Sc$_2$Mg$_3$Ag$_3$ in R3m, no. 160; r2SCAN; unscreened plasma energy of free electrons 4.02 eV; least unscreened plasma energy over polarisations 3.93 eV; lowest plasmon 11.69 eV; plasmonic quality −ε1/ε2 at 633 nm 0.39; sunlight absorbed by an opaque piece 37 %; daylight through a 10 nm film 38 %
ScPdPtCu in F$\bar{4}$3m, no. 216; r2SCAN; volume 15.3 Å³ per atom
Sc$_2$NiIrGa$_4$ in Amm2, no. 38, 193Ir Mössbauer parameters; r2SCAN; isomer shift against Ir metal (Ir) 0.54 mm/s
Cs$_2$PdSe$_8$ in I4$_1$/acd, no. 142; r2SCAN+SOC; valence spin splitting 0.00 meV; valence spin splitting coefficient α 0.00 eV Å; conduction spin splitting 0.00 meV; conduction spin splitting coefficient α 0.00 eV Å
La$_2$Co$_2$SnC in Immm, no. 71; r2SCAN; elastic constant (C11) 180 GPa; elastic constant (C12) 80.0 GPa; elastic constant (C13) 56.0 GPa; elastic constant (C22) 180 GPa; elastic constant (C23) 45.0 GPa; elastic constant (C33) 106 GPa
Hf5Rh6Pd in Immm; r2SCAN; nearest neighbours (Hf–Rh) 2.67 Å; nearest neighbours (Hf–Pd) 2.87 Å
La$_2$RhZn$_7$ in P$\bar{4}$m2, no. 115; r2SCAN; electrons per atom (filled shells, La 5d) 2.7; band centre from the Fermi level (filled shells, La 5d) -2.04 eV; electrons per atom (filled shells, La 4f) 0.2; band centre from the Fermi level (filled shells, La 4f) -1.45 eV; electrons per atom (filled shells, Rh 4d) 8.7; band centre from the Fermi level (filled shells, Rh 4d) -2.11 eV
LaGaAl in Pnma; r2SCAN; states at the Fermi level 0.54 per eV per atom